formula & space group & theory & result \\
\hline
RbCuFe₂Cl₈ & C2/m, monoclinic & HSE06 & max abs(m) in Fe atomic spheres 3.91 μB; max abs(m) in Cl atomic spheres 0.14 μB \\
Mg₅Rh₄Ag & P4/mmm, tetragonal & r2SCAN & resistivity × MFP, worst axis 16.5 ×10⁻¹⁶ Ω m² \\